Computed values

We ran GGA-PBE on a neutral Ga antisite on the Al site (Ga_Al) (site 1 of 2) in ScGaAl₂O₆ (R3) (40-atom supercell, elemental reference states) and found that its formation energy is 3.07 eV.
When a neutral Mo antisite on the Ti site (Mo_Ti) in TiMoS₂Se₂ (P3m1) (24-atom supercell, elemental reference states) is calculated with PET-MAD-S 1.6 (machine-learned potential) (remark: doubtful: it includes the strain energy of another functional's geometry), the formation energy is 1.57 eV.